Simulation summary

According to harmonic transition-state theory on r2SCAN+rVV10//rev-vdW-DF2, the reaction RhF6* → RhF5* + F* on Rh(111) precovered with 15.9 Zn per nm² (1.01 nm² cell) (remark: the same calculation in rev-vdW-DF2 missed its lab check on clean surfaces' barriers; the slab's lower magnetic state isn't used; may be too fast, as any rise to the separated fragments isn't counted; further bonds break past the saddle) has a log10 of the reaction probability per collision from the gas (300 °C) of 0.0.